Calculated properties

tetragonal MgInCrO4 (magnesium indium chromium oxide) (space group P4122, No. 91) was studied in r²SCAN+U, where its second-order elastic constant C11 equals 283 GPa, its second-order elastic constant C12 equals 95.2 GPa, its second-order elastic constant C13 equals 153 GPa, its second-order elastic constant C33 equals 222 GPa, its second-order elastic constant C44 equals 95.8 GPa and its second-order elastic constant C66 equals 38.2 GPa.
Within r²SCAN+rVV10, Sn5GeSb4 (space group I4/mmm) is found to have an electronic density of states N(E_F) with SO coupling of 0.45 per eV per atom.
Within r²SCAN, cubic Ti3ZnC (titanium zinc carbide) (space group Pm-3m, No. 221) is found to have a Ti 3d projected DOS at the Fermi level (states/eV per Ti atom) of 0.93, a Zn 3d projected DOS at the Fermi level (states/eV per Zn atom) of 0.025 and a C 2p projected DOS at the Fermi level (states/eV per C atom) of 0.042.
monoclinic La5AsS5 (space group C2/m, No. 12) was studied in r²SCAN+rVV10, where its ⟨q_Bader⟩(La) equals 1.74 e, its ⟨q_Bader⟩(As) equals -1.77 e and its ⟨q_Bader⟩(S) equals -1.39 e.
Within r²SCAN, hexagonal Pt-Zn compound PtZn5 (space group P-62m, No. 189) is found to have a Zn–Zn nearest-neighbor distance of 2.66 Å and a NN Pt–Zn separation of 2.67 Å.
Within r²SCAN+rVV10, tetragonal Ac4SiS3 (space group I4/mmm, No. 139) is found to have an Ac 6d projected DOS at the Fermi level (states/eV per Ac atom) of 0.51, an Ac 5f projected DOS at the Fermi level (states/eV per Ac atom) of 0.095, a Si 3p projected DOS at the Fermi level (states/eV per Si atom) of 0.24 and a S 3p projected DOS at the Fermi level (states/eV per S atom) of 0.040.
Li2VBr4 (space group Cmmm) was studied in r²SCAN+U, where its volume per atom equals 23.4 Å³ per atom.
The 99Ru Mössbauer spectrum of tetragonal YRu2SiP (space group I4mm, No. 107) was studied in r²SCAN, where its isomer shift (IS) at the Ru site relative to Ru metal equals -0.35 mm/s, its eQV_zz(Ru) equals 0.20 mm/s, its zz component of the Ru electric-field-gradient tensor in its principal axis system equals 2.58 ×10²¹ V/m² and its electric field gradient asymmetry η at the ruthenium nucleus equals 0.53.
Within r²SCAN+rVV10, Y6Sn2BiTe3 (space group C2/m) is found to have an imaginary part of the dielectric constant due to interband transitions at 3 eV of 9.4 and an imaginary part of the dielectric constant due to interband transitions at 5 eV of 8.7.
orthorhombic Ca5Al2Si2N8 (space group Pbcn, No. 60) was studied in r²SCAN, where its splitting of the top two valence bands equals 0.00 eV.
orthorhombic Ca-Pt-Ag compound Ca4Pt3Ag (space group Pmm2, No. 25) was studied in r²SCAN, where its density of states at the Fermi level equals 0.26 per eV per atom.
Within r²SCAN, rhombohedral Mg-Fe-Sn compound Mg2Fe3Sn (space group R-3m, No. 166) is found to have a ⟨V_Bader⟩(Mg) of 6.4 Å3, a ⟨V_Bader⟩(Fe) of 19.6 Å3 and a ⟨V_Bader⟩(Sn) of 27.4 Å3.
Within HSE, trigonal BaZrTeO6 (space group P-31c, No. 163) is found to have a calculated direct band gap of 4.62 eV, a bandgap calculated with spin–orbit coupling (SOC) of 4.61 eV and a calculated lowest direct bandgap including spin-orbit interaction of 4.61 eV.
Within r²SCAN+U shifted to the HSE06 gap, monoclinic Hg3VTe2F6 (space group C2/m, No. 12) is found to have a refractive index extrapolated to infinite wavelength of 2.17, an optical dielectric constant of 4.70, a n at 589 nm of 2.26, a birefringence Δn at long wavelengths of 0.232, a birefringence at a wavelength of 589 nm of 0.263 and a V_d of 18.
The 237Np Mössbauer spectrum of monoclinic Sr2UNpO6 (strontium uranium neptunium oxide) (space group P21/c, No. 14) was studied in r²SCAN, where its isomer shift (IS) at the Np site relative to NpAl2 equals -8 mm/s.
Within r²SCAN+rVV10, rhombohedral Hf2AsSe2 (space group R-3m, No. 166) is found to have a density of states at the Fermi level of 0.28 per eV per atom.